orthorhombic Ni5Ir2Al5Si3 (Pmm2) by DFT (r2SCAN) -> shear elastic modulus 88 GPa, Young's modulus (Y) 229 GPa
monoclinic La6AgSb5 (C2/m) by DFT (r2SCAN) -> shear elastic modulus 26 GPa, Young's modulus (Y) 66 GPa